With GW (G₀W₀@PBE), we obtain for 2H delafossite YCuO2 (pressurized to 12 GPa) a theoretical smallest direct gap of 3.713 eV.
With PBEsol+SOC, we obtain for CsKBrI (P4mm) a theoretical smallest direct gap of 3.657 eV.